Computed values

| formula | method | remark | result |
|---|---|---|---|
| Nb2AlC (0001) on top of Rh (111) | r2SCAN+rVV10 | - | work of separation 6.11 J m⁻²; shortest interatomic distance across the interface 2.45 angstrom; Φ(film) − Φ(substrate) -0.395 eV |
| Nd (0001) on top of CaZn2As2 (0001) | r2SCAN+rVV10 | this method failed a lab check: work of separation | work of separation 2.12 J m⁻² |
| GeSe (100) on top of TiS2 (0001) | r2SCAN+rVV10 | - | work of separation 0.398 J m⁻²; shortest interatomic distance across the interface 3.22 angstrom; interfacial dipole energy -1.01 eV |
| TiAl (101) on top of Ag5SbS4 (110) | r2SCAN+rVV10 | this method failed a lab check: work of separation | work of separation 2.34 J m⁻² |
| Bi4Te3 (10-14) on top of TiO2 (100) [P42/mnm] | r2SCAN+rVV10 | - | work of separation 0.425 J m⁻²; shortest interatomic distance across the interface 2.19 angstrom; interfacial dipole energy -1.31 eV |
| Ga2Se3 (010) on top of BaSrTi2O6 (100) [perovskite (110)] | r2SCAN+rVV10 | - | work of separation 0.739 J m⁻²; shortest interatomic distance across the interface 1.89 angstrom; interfacial dipole energy 1.68 eV |
| MgAl2O4 (110) on top of rhombohedral BaTiO3 (11-20) | r2SCAN+rVV10 | - | work of separation 2.71 J m⁻²; shortest interatomic distance across the interface 1.84 angstrom; interfacial dipole energy 0.502 eV |
| MgTe (11-20) on top of Gd3GaO6 (110) | r2SCAN+rVV10 | - | work of separation 0.904 J m⁻²; shortest interatomic distance across the interface 1.95 angstrom; interfacial dipole energy 1.72 eV |
| VNi3 (001) on top of NaAlF4 (010) | r2SCAN+rVV10 | this method failed a lab check: work of separation | work of separation 0.603 J m⁻² |
| MgPd (100) on top of cubic TaN (100) | r2SCAN+rVV10 | - | work of separation 2.44 J m⁻²; shortest interatomic distance across the interface 2.16 angstrom; Φ(film) − Φ(substrate) 1.51 eV |
| Pt (111) on top of Mg (10-11), coincidence cell 3 | r2SCAN+rVV10 | - | work of separation 3.97 J m⁻²; shortest interatomic distance across the interface 2.52 angstrom; Φ(film) − Φ(substrate) 1.97 eV |
| NiAl (110) on top of Ba2OTe (001) | r2SCAN+rVV10 | this method failed a lab check: work of separation | work of separation 0.530 J m⁻² |
| SrCaSn (100) on top of Ba2ZrS4 (001) | r2SCAN+rVV10 | - | work of separation 0.936 J m⁻²; shortest interatomic distance across the interface 2.71 angstrom; interfacial dipole energy -0.447 eV |
| hexagonal CdSe (10-10) on top of tetragonal GeO2 (100) | r2SCAN+rVV10 | - | work of separation 0.338 J m⁻²; shortest interatomic distance across the interface 2.99 angstrom; interfacial dipole energy -0.707 eV |
| Mo (110) in contact with LiCl (110) | r2SCAN+rVV10 | this method failed a lab check: a work of adhesion's change between two substrates | work of separation 0.750 J m⁻²; metal–substrate work of adhesion W_a (not exceeding 2σ_metal) 0.750 J m⁻²; Young–Dupré contact angle 141 ° |
| ZnGa2O4 (111) on top of BiTaO4 (010) | r2SCAN+rVV10 | - | work of separation 2.40 J m⁻²; shortest interatomic distance across the interface 1.75 angstrom; interfacial dipole energy 0.234 eV |
| Fd-3m MgIn2S4(100) on P4/nmm LaCuOS(001) | r2SCAN+rVV10 | - | work of separation 0.897 J m⁻²; shortest interatomic distance across the interface 2.14 angstrom |
| ZrIr3 (100) on top of Ru (10-10), coincidence cell 3 | r2SCAN+rVV10 | - | work of separation 5.87 J m⁻²; shortest interatomic distance across the interface 2.55 angstrom; Φ(film) − Φ(substrate) 0.289 eV |
| Cu(001) on N-ended Ta2N(−12−11) (ε-Fe2N structure) | r2SCAN+rVV10 | - | work of separation 2.85 J m⁻²; metal–substrate work of adhesion W_a (not exceeding 2σ_metal) 2.85 J m⁻²; Young–Dupré contact angle 65.6 °; equilibrium interfacial distance d_0 1.38 angstrom |
| Pd (111) on top of rhombohedral GeTe (11-20) | r2SCAN+rVV10 | this method failed a lab check: work of separation | work of separation 2.54 J m⁻² |
| C2/m CuAl(10-1) on P63/mmc Mg(10-10) | r2SCAN+rVV10 | - | work of separation 1.79 J m⁻²; shortest interatomic distance across the interface 2.56 angstrom; Φ(film) − Φ(substrate) 0.934 eV |
| CaCd2As2 (0001) on top of MoSe2 (0001) | r2SCAN+rVV10 | - | work of separation 0.432 J m⁻²; shortest interatomic distance across the interface 2.91 angstrom; interfacial dipole energy -0.120 eV |
| Pm-3m PdCu3(111) on P63/mmc BN(0001) | r2SCAN+rVV10 | this method failed a lab check: work of separation | work of separation 0.531 J m⁻² |
| MgCu2 (111) on top of TaN (11-20) [P-6m2] | r2SCAN+rVV10 | - | work of separation 3.07 J m⁻²; shortest interatomic distance across the interface 2.01 angstrom; Φ(film) − Φ(substrate) -0.187 eV |